First-principles data

r2SCAN+rVV10 run on K₅AgO₂S in P4/mmm, tetragonal finished: Ag-site V_zz = -26.1 ×10²¹ V/m², silver electric field gradient (EFG) asymmetry parameter = 0.00, O-site V_zz = 8.73 ×10²¹ V/m², oxygen electric field gradient (EFG) asymmetry parameter = 0.00, O quadrupolar coupling constant C_Q (absolute value) = 5.40 MHz, highest O NQR frequency = 1.62 MHz